Calculated properties

crystal, space group, system, theory, density of states within about 0.2 eV of the Fermi energy [states/eV per atom], strain energy [meV/atom], average in-plane stress (σxx + σyy)/2 (tensile > 0) [GPa]
NiZnSn8, C222, +0.75% biaxial strain in the (100) plane, PBE, 0.494, 0.669, 0.633